Task: estimate the HSE06 result for Mg$_{\mathrm{Si}}$ in diamond cubic Si (Fd$\bar{3}$m) (charge +1, spin 3/2, about Td symmetry, nucleus: Si with 4 Si at 2.35 to 2.36 Å, 5.93 Å from the atom with the most spin, mean of 12 alike) (remark: the isotropic part lacks core polarization).
Answer: isotropic ²⁹Si hyperfine coupling a -4.33 MHz and axial ²⁹Si hyperfine coupling b (A∥ = a + 2b) -1.73 MHz